DFT results

Q: What does r²SCAN+rVV10 give for the reaction Si-Si + HCl → Si-Cl + H-Si of one molecule with one Si-Si bond in a-SiOₓ (x = 1.5, Si$_{44}$O$_{66}$ model) (one 2.42 Å Si–Si bond chosen for a low-energy product, attacked Si bonded to 2 O and 2 Si, leaving Si bonded to 2 O and 2 Si at 102°, 111° and 117° to the bond) (remark: the glass is a bond-switching model; other bonds change too; the highest of 3 saddles)?
A: The change in zero-point energy from the isolated gas molecule and empty glass to the transition state is 0.05 eV.

Task: estimate the RPBE on r²SCAN geometries result for Sn migration by the interstitial mechanism in ZrB2 [P6/mmm] (remark: not checked against measurements; a lower path may be missing).
Answer: migration barrier within the (001) plane 3.45 eV, upper bound on the barrier to 3D long-range migration, E$_{m}$ 6.30 eV and diffusion barrier between interstitial sites, excluding paths that rest on a host atom's site 2.12 eV

Q: What does DD-PBE0 on HSE06 geometries give for Si on Y's site next to a vacancy of O in cubic Y2O3 [Ia-3] (charge +2, spin 1/2, on the Y site with 6 O at a mean 2.28 Å, about C1 symmetry, nucleus: Si with 4 O at 1.68 to 1.69 Å, part of the defect, 3.74 Å from the atom with the most spin)?
A: The net spin within the atom's Voronoi cell is 0.010 electrons.

Task: estimate the HSE06 result for magnesium-site platinum (Pt$_\text{Mg}$) in orthorhombic ordered Mg$_{0.5}$Zn$_{0.5}$O [Pmc2$_{1}$] (chemically ordered alloy).
Answer: nearest-neighbour distance d$_{NN}$ of Pt (neighbour: O), charge -1 2.02 Å, off-centre displacement of the Pt atom at charge -1 0.73 Å, nearest-neighbour distance d$_{NN}$ of Pt (neighbour: O), charge -2 2.03 Å and off-centre displacement of the Pt atom at charge -2 0.94 Å

Q: What does transition-state theory on r²SCAN+rVV10 give for the reaction Si-H* + FeCp2 → Si-Fe(C5H5)* + CpH (ligand exchange on a hydrogen-ended surface) on 2×1-reconstructed Si(100) with each dimer atom terminated by one H (surface supercell of 1.18 nm²) (remark: not checked against measurements; a spin crossing wasn't calculated; the products lie above the transition state)?
A: The log10 of the surface reaction rate constant in s⁻¹, starting from the adsorbed state, at 100 °C is -14.5, the log10 of the surface reaction rate constant in s⁻¹, starting from the adsorbed state, at 200 °C is -8.7, the log10 of the surface reaction rate constant in s⁻¹, starting from the adsorbed state, at 300 °C is -4.8 and the log10 of the surface reaction rate constant in s⁻¹, starting from the adsorbed state, at 400 °C is -2.1.

Q: What does r²SCAN+rVV10 give for the reaction SiH3* → SiH2* + H* (decomposition of an adsorbed fragment; the group's H moves to a surface Ga atom that is two bonds from its site, and its Si atom bonds to a surface Sb atom that is bonded to its site) at two bonded surface atoms (Ga-SiH3 and Sb-H) on otherwise clean GaSb(110) (1.58 nm² cell) (remark: this method missed its lab check on barriers)?
A: The ΔE‡ is 1.33 eV and the E$_{a}$,rev is 0.63 eV.

Q: What does rev-vdW-DF2 give for *Al(C$_{2}$H$_{5}$)$_{3}$Cl + *NiCl → *Al(C$_{2}$H$_{5}$)$_{2}$Cl + *Ni(C$_{2}$H$_{5}$)Cl on Al-terminated NiAl(100) (remark: this method missed its lab check; the saddle is only one stage's, and another may be higher; DFT didn't follow the whole path)?
A: The energy barrier measured from the isolated adsorbed reactants is 0.55 eV.

Q: What does r²SCAN+rVV10 on rescaled r²SCAN geometries give for the V_Si–Ar complex in orthorhombic TiSi [Pnma] (remark: not checked against measurements; the small cell strains the interstitial, raising its energy)?
A: The log10 of the vacancy concentration per host atom required to trap 50% of the Ar at 100 °C is -82.2, the log10 of the vacancy concentration per host atom required to trap 50% of the Ar at 400 °C is -45.9 and the log10 of the vacancy concentration per host atom required to trap 50% of the Ar at 800 °C is -29.0.